First-principles data

## ErMnGe(210) slab [Pnma]
r2SCAN meta-GGA results
remark: on (210), next to Er and Mn
energy of NH3's fragments side by side in r2SCAN: -1.65 eV

## NiTeO4 [P21/c], (11-1) surface
r²SCAN+U results
ionization energy: 7.57 eV

## TaTc(110) slab [Pm-3m]
BEEF-vdW, on RPBE's structures results
adsorption energy of H by BEEF-vdW: -0.75 eV

## SrPtIn4 [Cmcm], (021) surface
r2SCAN meta-GGA results
work function: 3.27 eV

## La2Cu2Al(011) slab [Immm]
r²SCAN+rVV10 results
work function: 2.58 eV

## Sr3Pd2Bi3(001) slab [Cmcm]
r2SCAN meta-GGA results
surface energy: 0.50 J/m²

## Zn7Be8IrS16 [P1]
r²SCANh results
largest atomic moment: 1.37 μB
magnetisation: 0.00 T
lead of parallel spins over the best other order: -2 meV per magnetic atom

## Ca3FeAlSi3O12 [Ia-3]
r²SCAN+U (on a learned potential's structures, which DFT didn't relax again where its forces were small, with any size correction from that potential's own relaxations) results
migration barrier for interstitial Cu along the easiest path: 0.273 eV

## AlWCl8 [Cmcm]
r2SCAN meta-GGA results
remark: the magnetic order is undecided
largest atomic moment: 0.54 μB
magnetisation: 0.04 T
lead of parallel spins over the best other order: 0.0 meV per magnetic atom

## Tb4Se5 [I4/m]
r²SCAN+rVV10 results
formation energy: -2.18 eV per atom

## zinc blende BeTe, start: r²SCAN
G0W0 from r²SCAN results
least direct gap by G0W0 from r2SCAN: 5.06 eV
excess of the least direct gap over the band gap by G0W0 from r2SCAN: 1.83 eV
experiment: smallest direct gap 4.1 eV (298 K)

## In24RuSi11S36 [P1]
HSE06 hybrid DFT results
calculated least direct gap: 0.96 eV

## Y3Cu2Ga [Cmcm]
r2SCAN meta-GGA results
shear modulus: 21 GPa
Young's modulus: 56 GPa

## Fe3Co4Si [I-4m2]
r2SCAN meta-GGA results
bulk modulus: 193 GPa

## CoCu3Al4(321) slab [Im-3m], spin polarisation off
r2SCAN meta-GGA results
surface energy: 1.54 J/m²

## Ti3Sn7O20 [Cmmm]
r2SCAN meta-GGA results
mean surface energy of the equilibrium shape: 1.26 J/m²
share of the equilibrium shape on its main form of face: 32 %
flatness of the equilibrium shape: 1.003
elongation of the equilibrium shape: 1.4
formation energy of a 5 nm particle: -2.163 eV per atom